Relaxed structures from a DFT study of Bi on Al's site in GaAl7N8 (Cm)

They can include metastable forms and reference structures, such as a clean host or a free molecule. Learned potentials proposed many of the starting structures, and made any amorphous part.

A periodic cell (Al27BiGa4N32, charge -3, atomic moments summing to 0.6 μB), relaxed in r2SCAN with forces of up to 0.42 eV/Å left:
64
Lattice="-5.0094 -6.2314 -5.3961 5.0094 -6.2314 5.3961 -5.0098 -6.2314 5.3975" pbc="T T T"
Al -5.033 -7.819 -2.679
N -4.33 -9.384 -1.92
Al -2.48 -9.335 -1.854
Al -2.523 -6.211 -1.862
Al -7.479 -9.325 -1.815
Al -2.456 -3.145 -1.806
N -4.474 -6.272 -1.74
N -6.645 -8.886 -0.293
N -2.001 -9.246 -0.081
Ga -4.891 -9.342 -0.024
Al -0.097 -9.32 -0.03
Al -5.043 -6.275 0.048
N -1.969 -6.242 0.003
N -1.912 -3.116 0.022
Al -0.017 -3.146 -0.015
N -4.278 -10.945 0.913
Al -2.273 -10.901 0.906
N -0.277 -10.877 0.925
Al -2.51 -7.772 0.895
N 0.619 -7.844 0.899
Al -2.503 -4.681 0.881
N 0.599 -4.665 0.896
N 0.577 -1.639 0.917
Bi -7.918 -11.046 1.015
N -4.351 -7.739 0.976
N -1.898 -13.991 2.619
N -6.867 -14.023 2.698
Al -4.985 -14.029 2.697
Al -4.831 -10.916 2.731
Al -4.988 -7.807 2.706
N -1.87 -7.826 2.654
Al 0.014 -7.82 2.685
N -1.889 -4.674 2.675
Al 0.008 -4.687 2.674
Al -0.11 -10.939 2.772
N -2.01 -10.904 2.851
N -6.605 -10.907 3.085
Al 2.513 -6.25 3.525
N 0.65 -6.243 3.504
N -4.4 -15.592 3.599
N -4.326 -12.532 3.582
N 0.622 -9.373 3.58
N -4.356 -9.298 3.628
Al -2.44 -6.25 3.58
N -4.365 -6.247 3.561
Al -2.465 -12.514 3.659
Al -2.495 -9.31 3.654
N -1.624 -6.538 5.181
N 2.953 -6.319 5.305
Ga -5.037 -12.481 5.367
Ga -0.032 -9.342 5.423
Al 0.156 -6.259 5.36
Ga 4.919 -6.309 5.377
N -1.92 -12.4 5.466
N -1.971 -9.339 5.456
Al -2.471 -14.043 6.272
Al -2.518 -10.884 6.316
N 0.617 -10.948 6.324
N 0.65 -7.799 6.339
Al 2.5 -7.813 6.28
Al -2.51 -7.703 6.313
N -1.873 -14.041 8.082
N -1.861 -10.911 8.094
Al 0.031 -10.917 8.106

A periodic cell (Al27BiGa4N32, charge -1, atomic moments summing to 0.7 μB), relaxed in r2SCAN with forces of up to 0.21 eV/Å left:
64
Lattice="-5.0094 -6.2314 -5.3961 5.0094 -6.2314 5.3961 -5.0098 -6.2314 5.3975" pbc="T T T"
Al -5.007 -7.784 -2.695
N -4.367 -9.353 -1.89
Al -7.489 -9.315 -1.818
Al -2.501 -9.337 -1.84
N -4.438 -6.232 -1.768
Al -2.506 -6.228 -1.799
Al -2.458 -3.091 -1.738
N -2.001 -9.263 -0.064
N -6.778 -9.082 -0.15
Ga -4.919 -9.339 -0.01
Al -0.111 -9.312 -0.03
Al -5.014 -6.237 0.033
N -1.956 -6.234 0.021
Ga -0.011 -6.243 0
Al 0.003 -3.126 0.009
N -1.896 -3.106 0.054
N -4.322 -10.94 0.92
Al -2.306 -10.894 0.909
N -0.139 -10.885 0.925
N 0.63 -7.851 0.905
Al -2.523 -7.777 0.897
Al -2.497 -4.673 0.908
N 0.613 -4.653 0.914
N 0.609 -1.594 0.913
Bi -7.717 -11.096 0.983
N -4.381 -7.733 0.956
N -6.884 -14.018 2.701
Al -4.997 -14.028 2.706
N -1.887 -13.988 2.672
Al -4.876 -10.9 2.73
Al -4.999 -7.79 2.708
N -1.876 -7.838 2.654
Al 0.015 -7.818 2.682
N -1.895 -4.671 2.701
Al 0.003 -4.675 2.69
N -2.017 -10.9 2.818
Al -0.141 -10.923 2.776
N -6.713 -10.869 3
Al -2.448 -6.276 3.538
N 0.62 -6.242 3.528
Al 2.49 -6.237 3.545
N -4.4 -15.586 3.612
N -4.368 -12.504 3.583
Al -2.499 -12.488 3.645
N 0.637 -9.376 3.557
N -4.39 -9.303 3.629
Al -2.519 -9.32 3.639
N -4.362 -6.233 3.58
N -1.696 -6.499 5.206
N 2.945 -6.302 5.336
N -1.9 -12.423 5.434
N -1.951 -9.363 5.428
Ga -0.009 -9.353 5.411
Al 0.14 -6.257 5.368
Ga 4.878 -6.309 5.363
Al -2.474 -13.995 6.287
Al -2.504 -10.901 6.312
N 0.624 -10.937 6.332
Al -2.487 -7.786 6.305
N 0.632 -7.795 6.339
Al 2.493 -7.806 6.316
N -1.888 -14.025 8.094
N -1.875 -10.908 8.099
Al 0.023 -10.907 8.112

A periodic cell (Al27BiGa4N32, charge +1, atomic moments summing to 0.7 μB), relaxed in r2SCAN with forces of up to 0.13 eV/Å left:
64
Lattice="-5.0094 -6.2314 -5.3961 5.0094 -6.2314 5.3961 -5.0098 -6.2314 5.3975" pbc="T T T"
Al -4.999 -7.775 -2.703
N -4.372 -9.342 -1.878
Al -2.492 -9.35 -1.833
N -4.415 -6.219 -1.795
Al -2.516 -6.27 -1.721
N -6.876 -9.132 -0.13
Ga -4.929 -9.31 -0.031
N -1.971 -9.335 -0.024
Al -0.086 -9.295 -0.034
Ga -0.002 -6.231 0.01
Al 0.011 -3.111 0.015
N -1.95 -6.247 0.052
N -1.889 -3.093 0.055
Bi -7.511 -10.922 0.92
N -4.446 -10.942 0.925
Al -2.512 -10.898 0.903
N 0.304 -10.863 0.922
Al -2.512 -7.8 0.916
N 0.625 -7.841 0.914
N -4.388 -7.737 0.936
Al -2.49 -4.666 0.917
N 0.617 -4.639 0.921
N 0.628 -1.57 0.917
N -6.908 -13.999 2.697
Al -5.007 -14.014 2.701
N -1.88 -13.99 2.682
N -1.968 -10.9 2.716
Al -5.007 -7.791 2.703
N -1.882 -7.829 2.674
Al 0.01 -7.803 2.691
N -1.899 -4.668 2.719
Al 0.003 -4.673 2.694
Al -4.915 -10.904 2.763
Al -0.088 -10.901 2.762
N -6.796 -10.904 2.995
Al -2.519 -15.538 3.518
Al -2.487 -6.274 3.516
N -4.419 -15.577 3.602
N -4.366 -12.489 3.578
Al -2.487 -12.472 3.615
N 0.632 -9.358 3.557
N -4.399 -9.318 3.62
Al -2.513 -9.336 3.609
N -4.381 -6.229 3.56
N 0.611 -6.235 3.557
Al 2.496 -6.223 3.561
Al 2.521 -9.3 3.682
N -1.79 -6.467 5.251
Al 0.008 -12.451 5.412
N -1.89 -12.431 5.403
N -1.947 -9.383 5.396
Ga 0.001 -9.357 5.408
Al 0.096 -6.278 5.362
Ga 4.922 -6.279 5.358
N 2.983 -6.235 5.373
Al -2.502 -13.942 6.307
Al -2.502 -10.91 6.305
N 0.634 -10.938 6.326
Al -2.495 -7.86 6.3
N 0.63 -7.778 6.334
Al 2.505 -7.782 6.316
N -1.898 -14.027 8.097
N -1.884 -10.906 8.09
Al 0.01 -10.904 8.094

A periodic cell (Al27BiGa4N32, charge +2), relaxed in r2SCAN with forces of up to 0.14 eV/Å left:
64
Lattice="-5.0094 -6.2314 -5.3961 5.0094 -6.2314 5.3961 -5.0098 -6.2314 5.3975" pbc="T T T"
Al -5.019 -7.872 -2.708
Al -7.515 -9.351 -1.816
N -4.367 -9.367 -1.837
Al -2.478 -9.359 -1.816
Al -2.413 -6.272 -1.776
Al -2.383 -3.078 -1.77
N -4.342 -6.387 -1.703
N -1.961 -12.455 -0.004
N -1.9 -9.356 0
N -6.96 -9.329 -0.017
Ga -5.016 -9.335 -0.016
N -1.947 -6.237 0.026
Ga -0.003 -6.222 0.029
N -1.887 -3.11 0.032
Al 0.006 -3.124 0.029
Al -5.023 -6.261 0.086
Al -2.583 -10.899 0.831
Al -7.404 -10.912 0.856
N -4.45 -10.937 0.923
N -4.378 -7.778 0.932
Al -2.493 -7.803 0.911
N 0.615 -7.839 0.929
Al -2.494 -4.669 0.913
N 0.626 -4.64 0.934
N 0.617 -1.578 0.927
N -6.895 -14.035 2.693
Al -5.008 -14.017 2.69
N -1.892 -14.008 2.706
N -6.965 -10.909 2.704
Al -5.034 -10.906 2.706
N -2.099 -10.903 2.7
Bi 0.018 -10.897 2.691
Al -5.009 -7.788 2.69
N -1.891 -7.811 2.706
Al -0.008 -7.706 2.689
N -1.891 -4.669 2.702
Al 0.005 -4.672 2.704
N -4.366 -6.239 3.52
N -4.402 -15.569 3.562
N -4.436 -12.461 3.569
Al -2.567 -12.523 3.636
N -4.47 -9.347 3.609
Al -2.592 -9.288 3.63
Al -2.477 -6.229 3.584
N 0.606 -6.209 3.6
Al 2.502 -6.219 3.577
N 0.705 -9.181 3.662
Al -5.018 -15.521 5.32
Ga -5.032 -6.296 5.313
N -1.906 -12.463 5.395
N -1.966 -9.349 5.392
N -1.891 -6.253 5.381
Al 0.003 -6.239 5.385
Ga -0.025 -9.317 5.489
N -4.314 -17.107 6.112
Al -2.501 -14.023 6.307
Al -2.5 -10.91 6.31
N 0.619 -10.938 6.303
Al -2.5 -7.781 6.305
Al 2.514 -7.785 6.308
N 0.631 -7.732 6.329
N -1.886 -13.999 8.091
N -1.88 -10.91 8.092
Al 0.012 -10.905 8.09

A periodic cell (Al27BiGa4N32), relaxed in r2SCAN with forces of up to 0.17 eV/Å left:
64
Lattice="-5.0094 -6.2314 -5.3961 5.0094 -6.2314 5.3961 -5.0098 -6.2314 5.3975" pbc="T T T"
Al -4.976 -7.85 -2.676
N -4.357 -9.39 -1.845
Al -2.47 -9.357 -1.813
Al -7.505 -9.34 -1.81
Al -2.405 -6.28 -1.768
Al -2.371 -3.071 -1.766
N -4.249 -6.503 -1.636
N -1.943 -12.447 -0.004
N -1.883 -9.361 -0.001
N -6.93 -9.313 -0.022
Ga -5.001 -9.327 -0.026
Ga 0.003 -6.231 0.046
Al 0.012 -3.11 0.047
Al -4.973 -6.286 0.06
N -1.921 -6.237 0.051
N -1.868 -3.11 0.056
Al -7.397 -10.908 0.859
N -4.485 -10.934 0.876
Al -2.61 -10.899 0.859
Al -2.478 -7.81 0.92
N 0.629 -7.838 0.933
Al -2.489 -4.67 0.914
N 0.647 -4.641 0.931
N 0.627 -1.569 0.935
N -4.362 -7.803 0.965
N -6.877 -14.049 2.682
Al -5.007 -14.023 2.692
N -1.872 -14.001 2.714
N -6.907 -10.91 2.711
Al -4.936 -10.907 2.712
N -2.379 -10.896 2.697
Bi -0.02 -10.894 2.71
Al -5.006 -7.78 2.701
N -1.871 -7.814 2.716
Al 0.032 -7.729 2.716
N -1.884 -4.668 2.707
Al 0.014 -4.671 2.699
N -4.392 -15.565 3.541
N -4.357 -6.241 3.512
N -4.466 -12.503 3.607
Al -2.59 -12.495 3.621
N -4.501 -9.306 3.645
Al -2.616 -9.309 3.618
Al -2.471 -6.235 3.59
N 0.615 -6.189 3.589
Al 2.512 -6.221 3.582
N 0.795 -9.078 3.719
Al -4.977 -15.553 5.323
Ga -4.994 -6.252 5.327
N -1.883 -12.462 5.387
N -1.941 -9.347 5.383
Ga 0.02 -9.298 5.45
N -1.871 -6.266 5.379
Al 0.011 -6.244 5.375
N -4.238 -17.103 6.017
Al -2.486 -14.019 6.302
Al -2.473 -10.908 6.299
N 0.625 -10.936 6.3
Al -2.489 -7.785 6.302
Al 2.529 -7.774 6.314
N 0.645 -7.715 6.35
N -1.866 -13.984 8.079
N -1.867 -10.909 8.09
Al 0.026 -10.907 8.084

A periodic cell (Al27BiGa4N32, charge -2), relaxed in r2SCAN with forces of up to 0.41 eV/Å left:
64
Lattice="-5.0094 -6.2314 -5.3961 5.0094 -6.2314 5.3961 -5.0098 -6.2314 5.3975" pbc="T T T"
Al -5.024 -7.742 -2.718
N -4.391 -9.343 -1.891
Al -2.507 -9.36 -1.827
Al -2.383 -6.254 -1.77
Al -2.346 -3.082 -1.777
N -4.197 -6.515 -1.579
Ga -5.011 -9.305 -0.067
Ga -0.022 -12.447 0.049
N -1.901 -9.388 0
N -6.927 -9.308 -0.042
Al 0.016 -3.11 0.045
Al -4.967 -6.273 0.058
N -1.922 -6.25 0.07
Ga -0.01 -6.24 0.064
N -1.847 -3.146 0.075
Al -2.658 -10.953 0.822
N -4.534 -10.934 0.794
Al -7.368 -10.899 0.89
Al -2.487 -7.825 0.924
N 0.625 -7.834 0.932
Al -2.507 -4.682 0.917
N 0.645 -4.647 0.921
N 0.65 -1.6 0.919
N -4.362 -7.803 0.969
Bi -0.277 -11.164 2.598
N -6.896 -14.059 2.684
Al -5.037 -14.052 2.689
N -1.947 -14.064 2.699
N -6.826 -10.915 2.714
Al -4.802 -10.914 2.697
N -2.699 -10.926 2.68
Al -5.002 -7.765 2.715
N -1.884 -7.828 2.717
Al 0.04 -7.781 2.73
N -1.91 -4.69 2.708
Al -0.012 -4.646 2.683
Al 2.458 -6.272 3.546
N 0.568 -6.162 3.544
N -4.431 -15.587 3.551
Al -2.535 -15.607 3.586
N -4.518 -12.563 3.636
Al -2.649 -12.552 3.593
Al -2.606 -9.339 3.612
Al -2.497 -6.252 3.604
N -4.381 -6.234 3.555
N -4.514 -9.272 3.661
N 0.934 -8.916 3.791
Al -4.979 -15.557 5.346
Al -0.006 -6.27 5.339
N 2.997 -6.261 5.336
N -1.892 -12.472 5.355
N -1.944 -9.362 5.38
Ga 0.031 -9.338 5.35
N -1.884 -6.277 5.38
N -4.176 -17.042 6.02
Al -2.491 -14.031 6.288
Al -2.48 -10.918 6.282
N 0.61 -10.941 6.325
Al -2.489 -7.801 6.298
Al 2.472 -7.815 6.277
N 0.596 -7.73 6.358
N -1.839 -13.98 8.029
N -1.899 -10.924 8.081
Al -0.004 -10.926 8.102

A periodic cell (Al27BiGa4N32, charge -2, atomic moments summing to 1.3 μB), relaxed in r2SCAN with forces of up to 0.17 eV/Å left:
64
Lattice="-5.0094 -6.2314 -5.3961 5.0094 -6.2314 5.3961 -5.0098 -6.2314 5.3975" pbc="T T T"
Al -4.992 -7.783 -2.685
N -4.385 -9.384 -1.889
Al -2.502 -9.35 -1.834
Al -2.385 -6.264 -1.784
Al -2.336 -3.107 -1.78
N -4.173 -6.546 -1.618
Ga -5.006 -9.309 -0.063
N -1.919 -9.361 -0.028
N -6.922 -9.307 -0.03
Al -4.976 -6.257 -0.001
Ga -0.005 -6.257 0.057
N -1.917 -6.237 0.063
N -1.864 -3.129 0.073
Al 0.003 -3.107 0.057
N -4.523 -10.942 0.786
Al -2.637 -10.911 0.837
Al -7.356 -10.919 0.88
N 0.627 -7.851 0.93
Al -2.504 -7.809 0.908
Al -2.505 -4.68 0.918
N 0.635 -4.651 0.923
N 0.625 -1.579 0.931
N -4.382 -7.79 0.955
N -6.879 -14.064 2.664
Al -5.022 -14.059 2.687
N -1.911 -14.025 2.712
N -6.811 -10.922 2.706
Al -4.8 -10.922 2.697
N -2.747 -10.906 2.694
Bi -0.349 -10.895 2.679
Al -5.017 -7.765 2.697
N -1.911 -7.806 2.713
Al 0.016 -7.821 2.708
N -1.903 -4.679 2.711
Al -0.006 -4.684 2.689
N -4.383 -6.238 3.528
N 0.588 -6.219 3.549
N -4.42 -15.588 3.559
Al -2.524 -15.59 3.597
N -4.506 -12.574 3.634
Al -2.624 -12.516 3.62
Al -2.648 -9.306 3.619
Al 2.482 -6.252 3.561
Al -2.5 -6.237 3.6
N -4.542 -9.261 3.669
N 0.881 -9.063 3.734
Al 0.003 -6.277 5.343
Al -4.987 -15.602 5.381
N -1.906 -12.477 5.388
N -1.964 -9.353 5.385
Ga 0.017 -9.349 5.381
N -1.868 -6.294 5.369
Ga -4.999 -6.224 5.389
N 3.034 -6.237 5.367
N -4.144 -17.115 5.986
Al -2.495 -14.034 6.301
Al -2.488 -10.919 6.287
N 0.614 -10.946 6.322
Al -2.498 -7.793 6.299
Al 2.502 -7.795 6.303
N 0.623 -7.744 6.341
N -1.862 -13.988 8.06
N -1.893 -10.92 8.083
Al 0.004 -10.918 8.096

A periodic cell (Al27BiGa4N32, charge -4), relaxed in r2SCAN with forces of up to 0.50 eV/Å left:
64
Lattice="-5.0094 -6.2314 -5.3961 5.0094 -6.2314 5.3961 -5.0098 -6.2314 5.3975" pbc="T T T"
Al -5.006 -7.713 -2.696
N -4.402 -9.378 -1.932
Al -2.525 -9.315 -1.858
Al -2.363 -6.265 -1.784
Al -2.3 -3.085 -1.775
N -4.077 -6.672 -1.547
Ga -4.962 -9.279 -0.088
N -1.947 -9.324 -0.061
Al 0.007 -9.396 0.044
N -6.871 -9.281 -0.039
Al -4.974 -6.226 -0.048
Ga -0.004 -12.403 0.063
Ga 0.023 -6.254 0.052
N -1.878 -6.209 0.069
N -1.822 -3.139 0.089
Al 0.031 -3.091 0.06
N -4.508 -10.937 0.76
Al -2.591 -10.903 0.836
Al -7.301 -10.912 0.858
Al -2.52 -7.773 0.883
N 0.646 -7.841 0.921
Al -2.499 -4.67 0.92
N 0.649 -4.642 0.913
N 0.646 -1.567 0.927
N -4.383 -7.767 0.966
N -6.849 -14.055 2.643
Bi -0.487 -10.883 2.631
Al -5.006 -14.057 2.687
N -1.938 -14.047 2.7
N -6.782 -10.911 2.702
Al -4.783 -10.912 2.688
N -2.807 -10.886 2.694
Al 0.001 -7.88 2.696
N -1.938 -7.766 2.702
Al -5.001 -7.743 2.699
N -1.915 -4.667 2.714
Al -0.02 -4.674 2.67
Al 2.453 -6.279 3.54
N -4.398 -6.228 3.542
N 0.566 -6.203 3.504
N -4.438 -15.577 3.572
Al -2.546 -15.594 3.617
N -4.488 -12.57 3.63
Al -2.583 -12.5 3.597
Al -2.62 -9.293 3.605
Al -2.519 -6.211 3.617
N -4.537 -9.241 3.671
N 0.999 -8.887 3.82
Ga 0.017 -9.381 5.31
Al 0.043 -6.293 5.315
N 3.004 -6.255 5.334
N -1.913 -12.47 5.391
N -1.976 -9.339 5.39
N -1.821 -6.303 5.357
N -4.023 -17.101 5.855
Al -2.479 -14.035 6.293
Al -2.482 -10.909 6.285
N 0.621 -10.94 6.33
Al -2.48 -7.772 6.296
Al 2.481 -7.812 6.276
N 0.617 -7.749 6.352
N -1.83 -13.978 8.031
N -1.901 -10.915 8.081
Al -0.002 -10.909 8.109

A periodic cell (Al27BiGa4N32, charge -3, atomic moments summing to 0.6 μB), relaxed in r2SCAN with forces of up to 0.24 eV/Å left:
64
Lattice="-5.0094 -6.2314 -5.3961 5.0094 -6.2314 5.3961 -5.0098 -6.2314 5.3975" pbc="T T T"
Al -5.015 -7.71 -2.711
N -4.389 -9.342 -1.913
Al -2.506 -9.336 -1.846
Al -2.364 -6.248 -1.783
Al -2.317 -3.08 -1.78
N -4.138 -6.542 -1.594
Ga -4.984 -9.291 -0.08
Ga -0.011 -12.422 0.049
N -1.912 -9.357 -0.035
N -6.896 -9.294 -0.044
Al -4.965 -6.245 -0.003
N -1.897 -6.231 0.066
Ga 0.012 -6.245 0.058
N -1.831 -3.141 0.078
Al 0.025 -3.092 0.051
N -4.516 -10.932 0.769
Al -2.618 -10.928 0.829
Al -7.331 -10.904 0.874
Al -2.491 -7.803 0.904
N 0.637 -7.841 0.925
Al -2.497 -4.675 0.914
N 0.65 -4.639 0.914
N 0.65 -1.574 0.922
N -4.362 -7.778 0.955
Bi -0.41 -11.01 2.625
N -6.869 -14.05 2.664
N -1.942 -14.056 2.693
Al -5.016 -14.05 2.687
N -6.788 -10.907 2.704
Al -4.783 -10.906 2.691
N -2.777 -10.894 2.686
N -1.901 -7.799 2.708
Al 0.031 -7.821 2.714
Al -4.995 -7.747 2.698
N -1.906 -4.676 2.707
Al -0.01 -4.647 2.675
Al 2.459 -6.273 3.537
N -4.38 -6.225 3.541
N 0.572 -6.174 3.518
N -4.428 -15.581 3.557
Al -2.534 -15.596 3.595
N -4.497 -12.566 3.634
Al -2.607 -12.519 3.592
Al -2.615 -9.311 3.609
Al -2.499 -6.231 3.604
N -4.527 -9.243 3.666
N 0.975 -8.891 3.81
Ga 0.025 -9.353 5.33
Al 0.021 -6.277 5.323
N 3.001 -6.258 5.327
Al -4.977 -15.595 5.381
N -1.9 -12.471 5.377
N -1.959 -9.346 5.383
N -1.85 -6.287 5.364
N -4.095 -17.079 5.947
Al -2.483 -14.032 6.288
Al -2.477 -10.911 6.28
N 0.621 -10.936 6.322
Al -2.482 -7.782 6.297
Al 2.478 -7.812 6.271
N 0.609 -7.734 6.352
N -1.828 -13.975 8.024
N -1.895 -10.915 8.078
Al 0.003 -10.914 8.099

A periodic cell (Al27BiGa4N32, charge -1, atomic moments summing to 0.6 μB), relaxed in r2SCAN with forces of up to 0.17 eV/Å left:
64
Lattice="-5.0094 -6.2314 -5.3961 5.0094 -6.2314 5.3961 -5.0098 -6.2314 5.3975" pbc="T T T"
Al -4.969 -7.826 -2.694
N -4.353 -9.382 -1.87
Al -7.505 -9.343 -1.811
Al -2.468 -9.35 -1.824
Al -2.362 -6.261 -1.787
Al -2.342 -3.089 -1.802
N -4.189 -6.542 -1.623
N -1.878 -9.359 -0.008
N -6.91 -9.294 -0.034
Ga -4.99 -9.306 -0.047
Al -4.964 -6.258 0.036
Ga 0.003 -6.226 0.039
N -1.867 -3.107 0.045
Al 0.01 -3.089 0.04
N -1.913 -6.229 0.051
N -4.494 -10.931 0.809
Al -2.613 -10.906 0.841
Al -7.37 -10.892 0.874
Al -2.476 -7.803 0.913
N 0.637 -7.819 0.914
Al -2.487 -4.663 0.908
N 0.649 -4.63 0.915
N 0.635 -1.561 0.925
N -4.356 -7.784 0.961
N -6.868 -14.053 2.668
Al -5.007 -14.042 2.66
N -1.88 -14 2.706
N -6.822 -10.911 2.7
Al -4.808 -10.9 2.691
N -2.61 -10.894 2.693
Al -5 -7.753 2.702
N -1.866 -7.815 2.711
Al 0.047 -7.749 2.693
N -1.877 -4.666 2.7
Al 0.02 -4.668 2.685
Bi -0.181 -11.021 2.793
N -4.39 -15.563 3.536
N -4.356 -6.222 3.53
N -4.493 -12.544 3.607
Al -2.629 -12.51 3.623
Al -2.626 -9.301 3.625
N 0.84 -9.092 3.64
Al -2.472 -6.229 3.59
N 0.617 -6.195 3.56
Al 2.514 -6.225 3.566
N -4.513 -9.261 3.654
Al -4.959 -15.552 5.334
Al 0.012 -6.252 5.347
Ga -4.979 -18.654 5.384
N -1.889 -12.461 5.378
N -1.948 -9.333 5.384
Ga 0.027 -9.338 5.357
N -1.866 -6.262 5.37
N 3.063 -6.218 5.371
N -4.182 -17.049 6.037
Al -2.48 -14.015 6.296
Al -2.47 -10.898 6.284
N 0.636 -10.929 6.31
Al -2.487 -7.776 6.296
Al 2.523 -7.774 6.296
N 0.639 -7.737 6.311
N -1.851 -13.972 8.062
N -1.865 -10.906 8.079
Al 0.031 -10.901 8.085

A periodic cell (Al27BiGa4N32, charge +1, atomic moments summing to 0.7 μB), relaxed in r2SCAN with forces of up to 0.13 eV/Å left:
64
Lattice="-5.0094 -6.2314 -5.3961 5.0094 -6.2314 5.3961 -5.0098 -6.2314 5.3975" pbc="T T T"
Al -5.006 -7.863 -2.692
N -4.366 -9.382 -1.844
Al -2.479 -9.359 -1.817
Al -2.42 -6.279 -1.772
Al -2.389 -3.073 -1.768
N -4.302 -6.461 -1.66
N -1.962 -12.452 -0.006
N -1.899 -9.358 -0.003
N -6.952 -9.322 -0.021
Ga -5.012 -9.331 -0.022
N -1.94 -6.236 0.035
Ga -0.003 -6.226 0.035
N -1.884 -3.11 0.041
Al 0.004 -3.118 0.037
Al -5.008 -6.276 0.075
Al -2.597 -10.898 0.845
Al -7.411 -10.91 0.852
N -4.469 -10.937 0.909
Al -2.49 -7.805 0.914
N 0.616 -7.841 0.929
Al -2.498 -4.67 0.912
N 0.633 -4.639 0.933
N 0.617 -1.575 0.931
N -4.373 -7.79 0.95
N -6.891 -14.04 2.687
Al -5.012 -14.017 2.687
N -1.889 -14.004 2.708
N -6.954 -10.91 2.706
Al -5.016 -10.906 2.707
N -2.216 -10.898 2.697
Bi 0 -10.904 2.697
Al -5.013 -7.788 2.695
N -1.889 -7.811 2.709
Al 0.002 -7.716 2.701
N -1.895 -4.668 2.702
Al 0.002 -4.673 2.699
N -4.403 -15.563 3.548
N -4.368 -6.243 3.513
Al -2.507 -15.576 3.581
N -4.454 -12.473 3.58
Al -2.579 -12.507 3.626
N -4.488 -9.336 3.624
Al -2.604 -9.299 3.622
Al -2.481 -6.231 3.585
N 0.604 -6.199 3.594
Al 2.5 -6.221 3.578
N 0.74 -9.122 3.69
Al -5.007 -15.536 5.317
Ga -5.023 -6.275 5.32
N -1.903 -12.463 5.39
N -1.963 -9.348 5.388
N -1.887 -6.258 5.379
Al 0.002 -6.241 5.379
Ga -0.013 -9.309 5.469
N -4.281 -17.101 6.048
Al -2.5 -14.021 6.304
Al -2.491 -10.909 6.306
N 0.616 -10.94 6.3
Al -2.5 -7.782 6.303
Al 2.516 -7.781 6.31
N 0.633 -7.722 6.337
N -1.883 -13.994 8.085
N -1.876 -10.911 8.092
Al 0.016 -10.906 8.086

A periodic cell (Al27BiGa4N32, charge -4), relaxed in r2SCAN with forces of up to 0.21 eV/Å left:
64
Lattice="-5.0094 -6.2314 -5.3961 5.0094 -6.2314 5.3961 -5.0098 -6.2314 5.3975" pbc="T T T"
Al -5.033 -7.82 -2.685
N -4.329 -9.384 -1.927
Al -2.483 -9.328 -1.864
Al -2.516 -6.187 -1.871
Al -2.475 -3.185 -1.859
Al -7.491 -9.348 -1.798
N -4.475 -6.273 -1.741
N -6.631 -8.886 -0.3
N -2.012 -9.24 -0.093
Ga -4.889 -9.354 -0.026
Al -0.109 -9.305 -0.032
Al -5.046 -6.279 0.048
N -1.986 -6.25 0.013
Ga -0.048 -6.236 -0.042
N -1.923 -3.113 0.013
Al -0.031 -3.146 -0.034
Ga -0.038 -0.051 -0.024
N -4.27 -10.951 0.915
Al -2.272 -10.902 0.91
N -0.322 -10.85 0.934
Al -2.519 -7.775 0.898
N 0.593 -7.824 0.902
Al -2.508 -4.677 0.874
N 0.592 -4.662 0.888
N 0.578 -1.644 0.915
Bi -7.964 -10.948 0.973
N -4.357 -7.747 0.967
N -1.893 -14.003 2.626
N -1.884 -7.822 2.645
N -6.876 -14.011 2.69
Al -4.988 -14.016 2.694
Al -4.813 -10.924 2.746
Al -4.99 -7.816 2.697
Al -0.006 -7.8 2.7
N -1.888 -4.677 2.67
Al 0.007 -4.688 2.668
Al -0.087 -10.916 2.773
N -2.006 -10.909 2.867
N -6.536 -10.928 3.181
N -4.382 -6.252 3.527
Al 2.526 -6.259 3.532
N 0.67 -6.228 3.498
N -4.421 -15.584 3.586
N -4.299 -12.549 3.592
N -4.337 -9.289 3.624
N 0.593 -9.345 3.609
Al -2.452 -6.236 3.619
Al -2.447 -12.524 3.669
Al -2.482 -9.304 3.662
N -1.566 -6.637 5.142
N 2.974 -6.319 5.309
Ga -0.044 -9.316 5.436
Al 0.163 -6.274 5.359
N -1.923 -12.423 5.482
N -1.98 -9.364 5.471
Al -2.49 -14.087 6.286
Al -2.526 -10.903 6.319
N 0.61 -10.944 6.317
Al 2.519 -7.815 6.279
Al -2.503 -7.695 6.294
N 0.675 -7.799 6.359
N -1.87 -14.047 8.085
N -1.865 -10.911 8.095
Al 0.025 -10.917 8.096
